Calculated properties

PBEsol on HSE06 geometries run on 4H-silicon carbide, substitutional Be on the Si site complexed with substitutional N on the C site, 4H polytype, charge 0, spin 1/2, on the hexagonal site of C and the hexagonal site of Si, about Cs symmetry, nucleus: C with 4 Si at 1.88 to 1.89 Å, 2.98 Å from the atom with the most spin finished: ¹³C isotropic hyperfine parameter a_iso = 5.45 MHz, ¹³C anisotropic hyperfine parameter b (A∥ = a + 2b) = 4.22 MHz, ∫(ρ↑ − ρ↓) dV over the atom's Voronoi cell = 0.039 electrons
HSE06 run on cubic diamond (carbon), substitutional Hg dopant, charge 0, spin 1, about C2v symmetry, nucleus: C with 3 C at 1.49 to 1.50 Å and 1 Hg at 1.96 Å, with the most spin, mean of 2 alike finished: ¹³C isotropic hyperfine parameter a_iso = 31.2 MHz, ¹³C anisotropic hyperfine parameter b (A∥ = a + 2b) = 26.2 MHz, ∫(ρ↑ − ρ↓) dV over the atom's Voronoi cell = 0.426 electrons, N_s↑ − N_s↓ in the atom's PAW sphere = 0.018 electrons, p-orbital spin population in the atom's PAW sphere = 0.286 electrons
PBEsol on HSE06 geometries run on beta-silicon nitride, substitutional C on the N site complexed with antisite Si on the N sublattice, charge +1, spin 1/2, on the N site with 3 Si at a mean 1.73 Å and the N site with 3 Si at a mean 1.73 Å, about C1 symmetry, nucleus: C with 4 Si at 1.86 to 1.88 Å, part of the defect, 1.88 Å from the atom with the most spin (remark: this charge is never the stable one) finished: ¹³C isotropic hyperfine parameter a_iso = -3.16 MHz, ¹³C anisotropic hyperfine parameter b (A∥ = a + 2b) = 0.80 MHz, ∫(ρ↑ − ρ↓) dV over the atom's Voronoi cell = 0.004 electrons
DD-PBE0 on HSE06 geometries run on monoclinic hafnium dioxide (P21/c), substitutional C on the O site complexed with substitutional Sc on the Hf site, charge +2, spin 1/2, on the O site with 3 Hf at a mean 2.08 Å, about C1 symmetry, nucleus: C with 2 O at 1.37 to 1.42 Å, 2 Hf at 2.29 to 2.44 Å and 1 Sc at 2.65 Å, part of the defect and with the most spin finished: ¹³C isotropic hyperfine parameter a_iso = 79.0 MHz, ¹³C anisotropic hyperfine parameter b (A∥ = a + 2b) = 58.7 MHz, ∫(ρ↑ − ρ↓) dV over the atom's Voronoi cell = 0.533 electrons
DD-PBE0 on HSE06 geometries run on beta-gallia, substitutional C on the O site complexed with substitutional Zn on the Ga site, charge 0, spin 1/2, on the Ga site with 4 O at a mean 1.84 Å and the O site with 3 Ga at a mean 1.87 Å, about C1 symmetry, nucleus: C with 1 O at 1.46 Å, 2 Ga at 1.99 to 2.00 Å and 1 Zn at 2.15 Å, part of the defect and with the most spin finished: ¹³C isotropic hyperfine parameter a_iso = 80.1 MHz, ¹³C anisotropic hyperfine parameter b (A∥ = a + 2b) = 65.9 MHz, ∫(ρ↑ − ρ↓) dV over the atom's Voronoi cell = 0.655 electrons
DD-PBE0 on HSE06 geometries run on BN (F-43m), C on B's site next to C on N's site, charge +1, spin 1/2, about Cs symmetry, nucleus: C with 1 C at 1.50 Å and 3 B at 1.59 to 1.72 Å, part of the defect and with the most spin finished: ¹³C isotropic hyperfine parameter a_iso = 14.8 MHz, ¹³C anisotropic hyperfine parameter b (A∥ = a + 2b) = 36.9 MHz, ∫(ρ↑ − ρ↓) dV over the atom's Voronoi cell = 0.307 electrons
r²SCAN on HSE06 geometries run on gallium(III) arsenide (GaAs), substitutional C on the As site complexed with a vacancy on the As sublattice, charge +1, spin 1/2, about Cs symmetry, nucleus: C with 4 Ga at 1.98 to 2.08 Å, part of the defect, 6.28 Å from the atom with the most spin (remark: this charge is never the stable one; in a test radical the isotropic part was over 25% off the all-electron value) finished: ¹³C isotropic hyperfine parameter a_iso = 1.86 MHz, ¹³C anisotropic hyperfine parameter b (A∥ = a + 2b) = 0.32 MHz